DFT results

Al₄B₃P₇ (Cm), +1% biaxial strain in the (001) plane | DFT (PBE) (remark: doubtful) | electron effective mass 0.37 m_0